DFT results

Mg3Ni20P6 (space group Fm-3m)
functional: DFT (r2SCAN)
mean net atomic charge of Mg from Bader analysis: 1.63 e
mean net atomic charge of Ni from Bader analysis: -0.11 e
mean net atomic charge of P from Bader analysis: -0.46 e

In3Sn (space group Fm-3m)
functional: DFT (r2SCAN)
mean net atomic charge of In from Bader analysis: 0.06 e
mean net atomic charge of Sn from Bader analysis: -0.19 e